First-principles data

Calculations on HgCd3Se4 [P-4m2] with PBEsol yield a density of 6.26 g/cm³ and an energy above competing phases of 2 meV/atom.
With r2SCAN+rVV10, we obtain for Cs15NaTa8I48 [Cm] a volume of 41.9 Å³/atom.
With PBEsol, we obtain for a (102) slab of C2WY [Pnma, orthorhombic] a surface energy of 2.04 J/m2.
With r2SCAN, we obtain for Si3Ti2Zr3 [P63/mcm, hexagonal] a formation energy of -0.89 eV/atom.
With r2SCAN, we obtain for IrNbZn [Pnma, orthorhombic] a density of 12.49 g/cm³, an energy above competing phases of 87 meV/atom, a cohesive energy of 5.40 eV/atom and a states at Fermi level of 0.51 per eV per atom.
With vdW-DF-cx, we obtain for O7Pb3Ti2 [I4/mmm, tetragonal] a density of 8.70 g/cm³ and an energy above competing phases of 38 meV/atom.
Calculations on Sn2Ge4Te7 [R-3m] with r2SCAN+rVV10 yield a shear modulus of 13 GPa and a Young's modulus of 36 GPa.
With AMSET (on r2SCAN's bands), we obtain for MgMo3S4 [P-1, triclinic] (wavelength: 365, thickness: 1000, diameter: 30, bias: 2, gap: HSE06, bands: semilocal) a mobility of electrons in the photodiode of 32.8 cm²/(V s) and a mobility of holes in the photodiode of 14.0 cm²/(V s).
Calculations on melilite-type Be2GeO7Y2 with an optimally tuned hybrid with spin-orbit coupling yield a theoretical band gap of 7.56 eV.
Calculations on Ag3PTe4 [Pmn21, orthorhombic] with HSE06 yield a theoretical least direct gap of 0.63 eV.
With r2SCAN, we obtain for a (010) slab of Fe2Ge3Mn [Cmmm, orthorhombic] a work function of 4.58 eV.
With vdW-DF3-opt2, we obtain for GeInSe3 [R-3, rhombohedral] a net magnetic moment of 0.00 μB/atom.
Calculations on CdCu4Pb2Se8Zn [P-42m, tetragonal] with r2SCAN yield a shear modulus of 19 GPa and a Young's modulus of 52 GPa.
Calculations on Al13Fe3 [R3c, rhombohedral] with r2SCAN yield a root-mean-square Fermi velocity of 2.17 10⁵ m/s, a plasma frequency along a of 1.67 eV, a plasma frequency along b of 1.67 eV and a plasma frequency along c of 2.40 eV.
Calculations on Sn3Sr [R-3m, rhombohedral] with r2SCAN yield a volume of 29.7 Å³/atom.
With r2SCAN+rVV10, we obtain for BaBiGdO6Sr [P-1, triclinic] (remark: the magnetic order is undecided) a net magnetic moment of 0.00 μB/atom.